Calculated properties

* the reactant complex of the gas-phase abstraction RuH2(PF3)4 + NH2 → RuH(PF3)4 + NH3, doublet: ωB97X-D3(BJ) Ru–H distance (bond broken in the reaction) 1.63 Å, Mayer bond order (MBO) of the Ru–H bond cleaved during the reaction 0.82, d(N–H) for the bond formed by the reaction 2.67 Å, N-H Mayer bond order (bond formed by the reaction) 0.00
* gas-phase ligand exchange Ru(acac)2(CO)2 + BH3 → RuH(acac)(CO)2 + BH2OC(CH3)(CHC(CH3)(O)), acac: acetylacetonate: ωB97X-D3(BJ) newly formed Ru–H bond distance in product 1 1.54 Å, Mayer bond index for the Ru-H bond formed in the first product 0.95, Hirshfeld stockholder charge on the first product's ruthenium atom 0.36 e, length of the new boron–oxygen bond in the second reaction product 1.53 Å, B–O Mayer bond order in the second product (new bond) 1.58, q(B) (Hirshfeld, second product) 0.06 e